Crystal & Space group & Case & Method & Remark & E$_{surf}$ [J/m^2] \\
\hline
Ba12Zn12ZrSnS28 & I4/m & (110) surface & r2SCAN & - & 0.57 \\
triclinic (N$_{2}$O)(SO$_{2}$F$_{2}$)$_{3}$ (113) & P1, #1 & - & r²SCAN+rVV10 & - & 0.13 \\
CaSi2B2O8 & P-1 & (100) surface & r2SCAN & - & 0.73 \\
orthorhombic CdBe$_{2}$S$_{3}$ (010) & Cmc2$_{1}$, #36 & - & r2SCAN & - & 0.53 \\
hexagonal ZrAgZn (10$\bar{1}$0) & P6$_{3}$/mmc, #194 & - & r2SCAN & - & 1.79 \\
hexagonal NaY$_{3}$CuAu$_{3}$Si$_{4}$ (10$\bar{1}$2) & P6$_{3}$/mmc, #194 & - & PBEsol & - & 1.25 \\
tetragonal HfZr$_{4}$N$_{4}$ (001) & I4/m, #87 & - & r2SCAN & - & 1.55 \\
triclinic ordered Na$_{1.5}$Li$_{0.5}$Mo$_{3}$Se$_{4}$ (100) & P$\bar{1}$, #2 & - & r2SCAN & - & 0.42 \\
monoclinic Rb$_{5}$SnO$_{3}$ (001) & C2/m, #12 & - & r²SCAN+rVV10 & - & 0.13 \\
rhombohedral Ni$_{3}$Ga$_{3}$Ge$_{2}$ (10$\bar{1}$4) & R3m, #160 & no spin & r2SCAN & - & 1.10 \\
trigonal ZnH(OH) & P3m1, #156 & (10$\bar{1}$1)-oriented surface & r2SCAN & - & 0.35 \\
rhombohedral SnSi$_{2}$N$_{4}$ (10$\bar{1}$0) & R$\bar{3}$, #148 & - & r2SCAN & - & 2.24 \\
orthorhombic ZrVIr (113) & Amm2, #38 & - & r2SCAN & - & 2.69 \\
monoclinic Mg$_{16}$TcSb$_{7}$N$_{24}$ (100) & Pm, #6 & - & r2SCAN & may be polar & 1.46 \\
TiNb13ReB30 & P-6m2 & (10-10) surface & r2SCAN & - & 2.58 \\
orthorhombic ZrFe$_{4}$Si$_{2}$ (201) & Pnnm, #58 & - & r2SCAN & - & 2.27 \\